{"compound": "Cu2S", "space_group": "P43212", "system": "(001) surface, 10.4 Å film", "method": "GGA-PBEsol", "E_vac − E_CBM [eV]": 3.59, "measured": "Cu2S (P21/c): electron affinity 4.25 eV (p-type)"}
{"compound": "ordered BiSbSe1.5Te1.5", "system": "neutral Te-on-Se antisite (next to 1 Bi and 2 Sb) in a sheet, 20-atom cell", "method": "LDA", "remark": "doubtful", "valence band maximum below the vacuum level [eV]": 5.78}
{"compound": "ordered Zn0.25Cd0.75Te", "space_group": "P-43m, no. 215", "method": "LDA", "cell length a [Å]": 6.304}
{"compound": "ordered In0.5Al0.5N", "space_group": "I-42d, no. 122", "system": "Pb incorporated on the In sublattice, 1 in 8", "method": "LDA", "remark": "doubtful: it includes the strain energy of another functional's geometry", "substitution energy [eV]": 2.27}